Crystal  Space group  Case  Method  Computed largest spacing between adjacent energy levels near the Fermi level [eV]  Computed ε(lowest unoccupied) − ε(highest occupied) [eV]
calcium vanadium oxide (CaV₂O₅)  P2₁/m, no. 11  Sc dopant on a Ca site (Sc_{Ca}), 1 out of 4  HSE06  2.184  0.000
magnesium zinc oxide (Mg₃ZnO₄)  Cm, no. 8  -  HSE06  4.322  4.322